With r²SCAN + T-matrix and Boltzmann transport, we obtain for gold substituting for silicon in 4H-silicon carbide (4H polytype, hexagonal silicon site, q = -1, 2 unpaired spins, without phonon-carrier scattering, defect density 1e20 cm⁻³, orientation-averaged) (remark: this method missed its lab check on dopants that give free carriers; the defect's scattering is probably a little low; leaves out scattering by the defect's spin or reorientation; the force constants are rough; sensitive to a small gap between the defect's levels) a relative lowering of the 300 K lattice thermal conductivity of 80 % and an excess thermal resistivity at 300 K of 9.1 m K/kW.

With HSE06 (partly with r²SCAN force constants) + T-matrix and Boltzmann transport, we obtain for Mn on Ga's site in zinc-blende GaAs in F-43m (charge -1, 5 unpaired electrons, no free-carrier scattering, 1e20 defects/cm³) (remark: the same calculation in r2SCAN missed its lab check on dopants that give free carriers; the defect's scattering is probably a little low; leaves out scattering by the defect's spin or reorientation) a relative lowering of the 300 K lattice thermal conductivity of 29 % and an excess thermal resistivity at 300 K of 8.9 m K/kW.